First-principles data

At the r²SCAN level, trigonal PtIr2 in P-3m1 shows a bulk modulus K of 336 GPa. According to r²SCAN, the (01-12) facet of rhombohedral CuLuO2 in R-3m has an E_vac − E_VBM of 4.7 eV.